Calculations on gaseous HfMe3 (name: trimethylhafnium) with binary-encounter-Bethe (BEB) theory on Hartree-Fock orbitals with an ωB97M-V threshold (remark: not checked against measurements; Hartree-Fock's electronic state may differ from DFT's) yield a maximum total electron-impact ionization cross section of 14.4 Å² and an incident electron energy at maximum ionization cross section of 67 eV.
With HISS, we obtain for Mn on the La site in hexagonal lanthanum oxide (space group P3̄m1, no. 164) (net spin 3 μB at charge +1 and 4 μB at charge 0, in a metastable form at charge +1) (remark: one charge is never the lowest (negative U); may be a broken-symmetry spin state; the host also self-traps holes; such values missed their lab check) a vertical emission energy for radiative hole capture at charge state 0 of 0.08 eV and a vertical optical ionization energy, hole to the valence band, initial charge state +1 of 2.42 eV.
With RPBE + harmonic transition-state theory on rescaled r²SCAN geometries and vibrations, we obtain for Fᵢ diffusion in tantalum disilicide (TaSi₂) (space group P6₂22, no. 180) (in the fastest direction, nearly isotropic, under 1 bar of F2, as if the solution stayed dilute and no compound formed) (remark: not checked against measurements) a log10 permeability in atoms/(m·s) at 100 °C of -7.6, a log10 permeability in atoms/(m·s) at 400 °C of 3.8 and a log10 permeability in atoms/(m·s) at 800 °C of 9.1.
With ωB97X-D3(BJ), we obtain for gaseous Ti(NH2)3⁺ (singlet, cation of: triamidotitanium) a zero point energy (ZPE) of 2.060 eV.